Computed values

Calculations on BaFeSn3 (space group I4mm, no. 107) with r²SCAN yield a calculated SOC-corrected band gap of 0.00 eV.
Calculations on Mo2TeSeS2 (space group P3m1) with HSE06 yield a calculated SOC-corrected band gap of 0.00 eV.
Calculations on ordered Hf0.75Ti0.25N (space group Pm-3m, no. 221) with r²SCAN yield a calculated SOC-corrected band gap of 0.00 eV.
With r²SCAN, we obtain for β-LiSn (space group I4_1/amd, no. 141) a calculated SOC-corrected band gap of 0.00 eV. In experiments on LiSn (P2/m), the band gap is 0 eV (metallic, no gap).
Calculations on CaAu3Si2 (space group C2/m) with r²SCAN yield a calculated SOC-corrected band gap of 0.00 eV.
With r²SCAN, we obtain for ScIrGa3 (space group Pm-3m, no. 221) a calculated SOC-corrected band gap of 0.00 eV.
Calculations on Pt4CuZn5 (space group P4/mmm) with r²SCAN yield a calculated SOC-corrected band gap of 0.00 eV.
Calculations on CmZnAsO (space group P4/nmm, no. 129) with r²SCAN yield a calculated SOC-corrected band gap of 1.07 eV.
Calculations on Pd9PtAg2 (space group P4/mmm) with r²SCAN yield a calculated SOC-corrected band gap of 0.00 eV.
Calculations on PdAg6Au12 (space group R-3) with r²SCAN yield a calculated SOC-corrected band gap of 0.00 eV.
With r²SCAN, we obtain for CaMg2Au3 (space group P4/mmm, no. 123) a calculated SOC-corrected band gap of 0.00 eV.
Calculations on Nb2NiTe5 (space group Cmcm, no. 63) with HSE06 yield a calculated SOC-corrected band gap of 0.00 eV.
Calculations on K2TlPbBr6 (space group P21/c) with r2SCAN+rVV10 yield a calculated SOC-corrected band gap of 0.00 eV.
Calculations on Ca4In2Sn5 (space group P2/m, no. 10) with r²SCAN yield a calculated SOC-corrected band gap of 0.00 eV.
With HSE06, we obtain for SrHgPb (space group P6_3mc, no. 186) a calculated SOC-corrected band gap of 0.00 eV.
With HSE06, we obtain for Rb4Ac3InO8 (space group R-3m, no. 166) a calculated SOC-corrected band gap of 2.61 eV.
With HSE06, we obtain for PtAsP (space group P2_1/c, no. 14) a calculated SOC-corrected band gap of 0.00 eV.
With r2SCAN+rVV10, we obtain for Sn6Te3Se2S (space group C2/m) a calculated SOC-corrected band gap of 0.10 eV.
Calculations on NbMoPt6 (space group Pmm2, no. 25) with r²SCAN yield a calculated SOC-corrected band gap of 0.00 eV.
Calculations on Gd3Al4CmO12 (space group Pm) with HSE06 yield a calculated SOC-corrected band gap of 5.60 eV.
With HSE06, we obtain for Ba4CaZr5O15 (space group P4/mmm, no. 123) a calculated SOC-corrected band gap of 4.63 eV.
With r²SCAN, we obtain for V2Rh6Pt (space group C2/m, no. 12) a calculated SOC-corrected band gap of 0.00 eV.
Calculations on Ti6Os7Al16 (space group Fm-3m, no. 225) with r²SCAN yield a calculated SOC-corrected band gap of 0.00 eV.
Calculations on Li4Pt2PbGe (space group P-4m2) with r²SCAN yield a calculated SOC-corrected band gap of 0.00 eV.
Calculations on AgPd2Te3 (space group P-3m1, no. 164) with HSE06 yield a calculated SOC-corrected band gap of 0.00 eV.
Calculations on Ge2TaNbS4 (space group P-6m2, no. 187) with HSE06 yield a calculated SOC-corrected band gap of 0.00 eV.
Calculations on Sc2SiTe (space group R-3m, no. 166) with HSE06 yield a calculated SOC-corrected band gap of 0.00 eV.
Calculations on Sr2FeSnO6 (space group Fm-3m) with r2SCAN+U yield a calculated SOC-corrected band gap of 0.00 eV.
Calculations on Cu4AuBi (space group F-43m, no. 216) with HSE06 yield a calculated SOC-corrected band gap of 0.00 eV.
Calculations on Y5BTe4 (space group I4, no. 79) with HSE06 yield a calculated SOC-corrected band gap of 0.00 eV.
Calculations on MgRhSn4 (space group I4/mcm, no. 140) with r²SCAN yield a calculated SOC-corrected band gap of 0.00 eV.
Calculations on BiRhTe (space group P2_1/c, no. 14) with r²SCAN yield a calculated SOC-corrected band gap of 0.00 eV.